First-principles data

tetragonal AsSO (space group I4/mmm, no. 139) | DFT-LDA | lowest zone-centre optic mode frequency (negative when imaginary) -139.6 cm^-1